Task: estimate the r2SCAN+U+rVV10 result for CaCr2F12 (P-1).
Answer: net magnetic moment 0.13 μB per atom